First-principles data

## AsCoV (Pnma), at 600 K
r2SCAN results
cubic-to-harmonic force ratio in percent at classical thermal displacements: 22
four-phonon percentage of the total scattering rate of heat-carrying phonons: 8
100 × κC/(κP + κC): 3

## Al2Mg2S2Se3 (P-3m1), at 600 K
r2SCAN+rVV10 results
cubic-to-harmonic force ratio in percent at classical thermal displacements: 27
four-phonon percentage of the total scattering rate of heat-carrying phonons: 12
100 × κC/(κP + κC): 5

## GaO6PtTa (P42nm), at 600 K
r2SCAN results
cubic-to-harmonic force ratio in percent at classical thermal displacements: 20
four-phonon percentage of the total scattering rate of heat-carrying phonons: 8
100 × κC/(κP + κC): 9

## InAlWO6 (P-31c), at 300 K
r2SCAN results
cubic-to-harmonic force ratio in percent at classical thermal displacements: 13
four-phonon percentage of the total scattering rate of heat-carrying phonons: 3
100 × κC/(κP + κC): 5

## SiS2-type BeBr2, at 600 K
r2SCAN+rVV10 results
cubic-to-harmonic force ratio in percent at classical thermal displacements: 28
four-phonon percentage of the total scattering rate of heat-carrying phonons: 36
100 × κC/(κP + κC): 13

## LiNbO3-type FeO3Sc, at 600 K
r2SCAN+U results
cubic-to-harmonic force ratio in percent at classical thermal displacements: 21
four-phonon percentage of the total scattering rate of heat-carrying phonons: 9
100 × κC/(κP + κC): 14

## S3Sb2 (C2/m), at 300 K
r2SCAN+rVV10 results
cubic-to-harmonic force ratio in percent at classical thermal displacements: 17
four-phonon percentage of the total scattering rate of heat-carrying phonons: 12
100 × κC/(κP + κC): 9

## AlInO6Ru (P-31c), at 300 K
r2SCAN results
cubic-to-harmonic force ratio in percent at classical thermal displacements: 15
four-phonon percentage of the total scattering rate of heat-carrying phonons: 4
100 × κC/(κP + κC): 4

## Ca2LuRuO6 (P21/c), at 600 K
r2SCAN results
cubic-to-harmonic force ratio in percent at classical thermal displacements: 22
four-phonon percentage of the total scattering rate of heat-carrying phonons: 17
100 × κC/(κP + κC): 28

## Al2O7Sm2Sr (I4/mmm), at 600 K
r2SCAN results
cubic-to-harmonic force ratio in percent at classical thermal displacements: 16
four-phonon percentage of the total scattering rate of heat-carrying phonons: 21
100 × κC/(κP + κC): 23

## Pt2Se3Tl (P-3m1), at 300 K
r2SCAN results
cubic-to-harmonic force ratio in percent at classical thermal displacements: 17
four-phonon percentage of the total scattering rate of heat-carrying phonons: 12
100 × κC/(κP + κC): 5

## Sr3ScIrO6 (R-3c), at 600 K
r2SCAN results
cubic-to-harmonic force ratio in percent at classical thermal displacements: 21
four-phonon percentage of the total scattering rate of heat-carrying phonons: 10
100 × κC/(κP + κC): 16